Computed values

1. loss of NiPr2 from TaF4(NiPr2) to give TaF4 in the gas phase: r²SCAN-D4//ωB97X-D3(BJ) (remark: not checked against measurements) energy required to break the bond at T = 0 K 3.65 eV